ordered Hg0.25Zn0.75S [P3m1, trigonal] by PBE -> formation energy -0.60 eV per atom
Ta3Mo3Si2C4 [P3m1] by PBEsol -> density 10.62 g/cm³, mean distance to the nearest neighbour 2.228 Å, lattice constant a 3.100 Å, lattice constant c 17.56 Å, mean distance from the Si site to its 12 nearest neighbours 2.859 Å
GaS [P6_3/mmc, hexagonal] by PBE+D3(BJ) -> density of states within about 0.2 eV of the Fermi level 0.284 states/eV per atom, mean Fermi velocity 8.320 10⁵ m/s, shear modulus (Hill average) 44.56 GPa, Young's modulus (Hill average) 110.6 GPa
CsCuTiN2 [P-4m2, tetragonal] by PET-MAD-S 1.6 (machine-learned potential) -> lowest optical phonon at the zone centre (negative if imaginary) 58.11 cm⁻¹